Computed values

[PBEsol] CrF3 (space group I4132, no. 214): bandwidth W of the frontier d states = 0.73 eV, largest hopping integral in the frontier d bands = 0.150 eV, frontier d-level spread = 0.00 eV